At the r2SCAN+rVV10 level, the reaction Mo(cht)(CO)3 → C10H7MoO3* + H* (by C-H scission, on the surface's metal atoms; Mo(cht)(CO)3 = tricarbonyl(cycloheptatriene)molybdenum) at a full inhibitor layer of 3-hexyne (bound by hexyne → C6H9* + ½ H2; 2.8 per nm²), less one molecule per cell, on clean TiN(100) (1.78 nm² cell) (remark: not checked against measurements; other bonds change too) shows a reaction energy (from the separated reactants to the adsorbed products) of -0.08 eV.
According to rev-vdW-DF2//r2SCAN+rVV10, the reaction [C8H17O3P]H* + MoCl5 → [C8H17O3P]MoCl4* + HCl at a full inhibitor layer of octylphosphonic acid (bound by OctPO3H2 + OH* → PC8H18O3* + H2O; 4.1 per nm²), less one molecule per cell, on amorphous SiO2 with 4.1 OH per nm² (1.45 nm² cell) (remark: not checked against measurements; a chelated product may be lower; one patch of a glass that a learned potential made; the reference layer relaxed to a lower form; the slab has a lower form) has a reaction energy (from the separated reactants to the separated products) of 1.09 eV.
According to rev-vdW-DF2//r2SCAN+rVV10, the reaction C6H18NSi2* + H2 → SiMe3(NHSiMe3) + H* at a full inhibitor layer of hexamethyldisilazane (bound by SiMe3(NHSiMe3) → Si2C6H18N* + ½ H2; 1.9 per nm²) on bare Ru(0001) (1.57 nm² cell) (remark: r2SCAN+rVV10 missed its lab check on layers' densities and losses) has a reaction energy (from the separated reactants to the adsorbed products) of -0.46 eV, a reaction energy (from the separated reactants to the separated products) of 0.45 eV and a desorption energy of the gaseous product of 0.91 eV.
At the optB88-vdW//r2SCAN+rVV10 level, the reaction Ru(acac)3 → C15H20O6Ru* + H* (by C-H scission; Ru(acac)3 = tris(acetylacetonato)ruthenium) on clean (110) surface of tungsten (1.48 nm² cell) (remark: not checked against measurements) shows a reaction energy (from the separated reactants to the adsorbed products, with the surface annealed) of -5.79 eV.
According to rev-vdW-DF2//r2SCAN+rVV10, the reaction Ru(tmm)(CO)3 → Ru(tmm)(CO)2* + CO* (Ru(tmm)(CO)3 = tricarbonyl(trimethylenemethane)ruthenium) at a full inhibitor layer of trimethoxy(propyl)silane (bound by Si(nPr)(OMe)3 → SiC6H15O3* + ½ H2; 1.4 per nm²) on clean (0001) surface of cobalt (1.47 nm² cell) (remark: not checked against measurements; the inhibitors move aside, over an unknown barrier) has a reaction energy (from the separated reactants to the adsorbed products) of -2.18 eV.
According to r2SCAN+rVV10, the reaction Ru(C5H5)* + H2 → RuH(C5H5)* + H* (with that H on an atom that held the fragment) on a-TiO2 with 4.1 OH nm⁻², bearing O-Ru(C5H5)* from O-H* + RuCp2 → O-Ru(C5H5)* + CpH (1.46 nm² cell) (remark: not checked against measurements; one patch of a glass that a learned potential made; the path runs on past a lower product) has a reaction energy (from the separated reactants to the adsorbed products) of 0.19 eV.
According to r2SCAN+rVV10, the reaction MoO2(acac)2 → MoC10H14O5* + O* (MoO2(acac)2 = bis(acetylacetonato)dioxomolybdenum) on Si(100)-(2×1) with two H per dimer, one on each dimer atom (2.36 nm² cell) (remark: not checked against measurements; other bonds change too) has a reaction energy (from the separated reactants to the adsorbed products) of -1.62 eV.
At the r2SCAN+rVV10 level, the reaction MoOF3* + H2 → MoHOF2* + HF on wurtzite CoO(0001) with 5.7 bridging OH per nm² (a model of cobalt's native oxide), carrying the product of MoOF4 → MoOF3* + F* (1.40 nm² cell) (remark: not checked against measurements; the precursor's own reaction is doubtful) shows a reaction energy (from the separated reactants to the adsorbed products) of 0.94 eV, a reaction energy (from the separated reactants to the separated products) of 1.57 eV, a reaction energy (from the separated reactants to the separated products, with the surface annealed) of 1.28 eV and a desorption energy of the gaseous product of 0.63 eV.